First-principles data

| compound | space group | system | theory | volume [Å³ per atom] |
|---|---|---|---|---|
| HfNbTe | P4/nmm, tetragonal | NM calculation | vdW-DF3-opt2 | 22.8 |
| FHSr | P-62m, hexagonal | - | DFT (r2SCAN) | 15.0 |